{"formula": "PtPd2", "sg": "I4/mmm", "case": "on the lattice of PtNi2", "xc": "DFT (PBE)", "remark": "without LO-TO splitting", "maximum zone-center phonon frequency (no LO-TO splitting) [cm⁻¹]": 300}
{"formula": "Cd2HgS2Se", "sg": "P3m1", "xc": "r2SCAN meta-GGA", "remark": "without LO-TO splitting", "maximum zone-center phonon frequency (no LO-TO splitting) [cm⁻¹]": 282}
{"formula": "alpha-B", "case": "-2.4% biaxial strain in the (10-10) plane", "xc": "DFT (PBEsol)", "remark": "without LO-TO splitting", "maximum zone-center phonon frequency (no LO-TO splitting) [cm⁻¹]": 1254}
{"formula": "gallium aluminum phosphide (Ga3AlP4)", "sg": "P-4m2, tetragonal", "xc": "DFT (PBEsol)", "remark": "without LO-TO splitting", "maximum zone-center phonon frequency (no LO-TO splitting) [cm⁻¹]": 451}
{"formula": "TlSe-type KInS2", "xc": "r2SCAN meta-GGA", "remark": "without LO-TO splitting", "maximum zone-center phonon frequency (no LO-TO splitting) [cm⁻¹]": 342}
{"formula": "Li-Mg-Sn compound Li2MgSn", "sg": "Fm-3m, cubic", "case": "on the lattice of Li2MgPb", "xc": "DFT (PBE)", "remark": "without LO-TO splitting", "maximum zone-center phonon frequency (no LO-TO splitting) [cm⁻¹]": 304}
{"formula": "barium aluminum silicide (BaAlSi)", "sg": "P-6m2, hexagonal", "case": "-1% biaxial strain in the (0001) plane", "xc": "PET-OMAD-S (machine-learned potential)", "remark": "without LO-TO splitting", "maximum zone-center phonon frequency (no LO-TO splitting) [cm⁻¹]": 422}
{"formula": "Ge7Si", "sg": "Pmm2, orthorhombic", "case": "+1.5% biaxial strain in the (100) plane", "xc": "Tersoff (force field)", "remark": "without LO-TO splitting", "maximum zone-center phonon frequency (no LO-TO splitting) [cm⁻¹]": 409}
{"formula": "indium gallium sulfide (InGaS2)", "sg": "Pm, monoclinic", "xc": "PET-MAD-S 1.6+D3(BJ) (machine-learned potential)", "remark": "without LO-TO splitting", "maximum zone-center phonon frequency (no LO-TO splitting) [cm⁻¹]": 352}
{"formula": "Co-Cu-Sn-Bi compound CoCuSnBi", "sg": "P3m1, trigonal", "xc": "PET-OMat-S (machine-learned potential)", "remark": "without LO-TO splitting", "maximum zone-center phonon frequency (no LO-TO splitting) [cm⁻¹]": 211}
{"formula": "B2NP", "sg": "R3m, rhombohedral", "case": "-1.5% biaxial strain in the (0001) plane", "xc": "GFN1-xTB (tight binding)", "remark": "without LO-TO splitting", "maximum zone-center phonon frequency (no LO-TO splitting) [cm⁻¹]": 969}
{"formula": "Cd5S4Se", "sg": "Cm, monoclinic", "xc": "PET-OMAD-S (machine-learned potential)", "remark": "without LO-TO splitting", "maximum zone-center phonon frequency (no LO-TO splitting) [cm⁻¹]": 289}